{"formula": "W2MoSe2S4", "sg": "P3m1", "xc": "r2SCAN and r2SCAN+rVV10", "ordinary refractive index": 3.716, "refractive index for light polarized along the c axis": 2.259}